DFT results

Within r2SCAN, ordered Ge0.5Si2.5N4 (space group Pm) is found to have an electron effective mass of 0.45 electron masses.